Within PBE0-D3(BJ)//ωB97X-D3(BJ), the gas-phase silylation HfCl4 + SiH4 → Hf(SiH3)Cl3 + HCl (remark: not checked against measurements; the saddle lies below the separated products) is found to have an activation enthalpy at 298 K relative to the separated reactants on the singlet surface of 179.0 kJ/mol. the ionization of [TiF<sub>2</sub>(OH)<sub>2</sub>(H<sub>2</sub>O)<sub>2</sub>] in water to its conjugate base [TiF<sub>2</sub>(OH)<sub>3</sub>(H<sub>2</sub>O)]⁻ and H⁺ was studied in r2SCAN-D4/SMD//B3LYP-D4 with 12 explicit outer waters (remark: the same calculation in ωB97M-V/SMD missed its lab check; the method's mean absolute error on like measurements is 2.6 log units), where its −log₁₀ K<sub>a</sub> (T = 25 °C) equals 5.2. Within scalar-relativistic r2SCAN, an isolated pair of neutral Sc and Ta atoms (lowest electronic state found, the interaction energy over the bare nuclei's repulsion) (remark: not checked against measurements) is found to have a screening function at an interatomic distance of 0.7 Å of 0.0197, a screening function at an interatomic distance of 0.8 Å of 0.0132 and a screening function at an interatomic distance of 0.9 Å of 0.00888. The reaction Ru(tmm)(CO)2* + H2 → Ru(tmm)(CO)2(H2) (which leaves the surface) on amorphous Si3N4 with 4.3 NH2 and 4.3 NH per nm², carrying the product of Ru(tmm)(CO)3 → Ru(tmm)(CO)2* + CO (1.16 nm² cell, gas at 10 Pa) was studied in transition-state theory on rev-vdW-DF2//r2SCAN+rVV10 (remark: not checked against measurements; a higher saddle may lie on the way; its edge-sharing tetrahedra may be unusually reactive; one patch of a glass that a learned potential made; the slab has a lower form), where its Arrhenius activation energy for reaction from the adsorbed state (250 °C) equals 0.93 eV, its base-10 logarithm of the unimolecular rate constant from the adsorbed state in s⁻¹ at 250 °C equals 3.8, its log10 of the reverse rate constant in s⁻¹ at 250 °C equals 7.2 and its log10 of the reaction probability at 250 °C equals -9.3. Within optB88-vdW on rev-vdW-DF2 geometries, an ordered monolayer of the thiol C11H24S (R-SH → RS* + ½ H2, R = undecyl) on bare W(110) substrate (4.04 molecules per nm², 2 per cell) (remark: this kind of calculation missed its lab check; such changes were mostly too negative; noisy by about 0.05 eV) is found to have a work function difference (coated minus uncoated) of -1.99 eV. Interstitial tantalum in Si-I (charge +2, spin 3/2, about Td symmetry, nucleus: Si with 4 Si at 2.35 to 2.44 Å and 1 Ta at 2.79 Å, 2.79 Å from the atom with the most spin, mean of 6 alike) was studied in DD-PBE0 on HSE06 geometries (remark: sensitive to the k-mesh), where its net spin within the atom's Voronoi cell equals 0.132 electrons. Within DFT (PBEsol), the band of the antisymmetric C-H stretch of CH3 bonded to O (6 modes per cell) at the reacting site after the step O-H* + Hf(OMe)4 → O-Hf(OMe)3* + MeOH on hydroxylated m-HfO<sub>2</sub>(-111) with 2.3 terminal and 2.3 bridging OH groups per nm² (1.3 nm² cell) (remark: such values missed their lab check in r2SCAN+rVV10; the product may have lower forms) is found to have an intensity-weighted mean harmonic frequency of 2983 cm⁻¹. Within B3LYP-D4/C-PCM, the second intermediate in the aqueous cleavage of the Ge-O bond of Ge(OH)2F-OGe(OH)3 (a cluster model of GeO2) by HF2⁻ (3 further explicit waters, etchant at 1 mol/L, associative path; at this point: adduct) is found to have a d(Ge–O) for the bond to the leaving group of 1.904 Å.